Simulation summary

compound	symmetry	functional	remark	result
NiF3	Fd-3m	DFT-r2SCAN	-	average volume per atom 14.8 Å³ per atom
LaZn2Si2	I4/mmm	DFT-r2SCAN	-	logarithmic moment ω_log of the Eliashberg spectral function at the r2SCAN level 15.1 meV; λ_L (clean limit) 46 nm; r2SCAN superconducting coherence length in the clean limit 631 nm; spread of SC gap Δ(k) over the FS, r2SCAN 64 %; λ_ep⟨(ħω)²⟩ with the r²SCAN functional 223 meV²
Au2SbAsTe2	P21	r2SCAN+rVV10	-	formation enthalpy -0.04 eV atom⁻¹
(001)-oriented TiMnBi2O6 surface	Pc	r2SCAN+U	may be polar	surface energy 0.96 J m⁻²